Simulation summary

formula; symmetry; theory; remark; result
Al4SbBi3; #215; hybrid DFT (HSE06); -; "theoretical minimum direct band gap 0.726 eV; hole eff. mass (directional harmonic avg.) 0.085 mₑ; modulus of rigidity (Hill average) 28.24 GPa; Hill-averaged Young's modulus 70.86 GPa; elastic stiffness coefficient c11 74.39 GPa; elastic stiffness coefficient c12 34.98 GPa"
Ti2HfHg3N6; #12; DFT (r2SCAN); doubtful: two programs disagree under PBEsol; theoretical minimum direct band gap 1.156 eV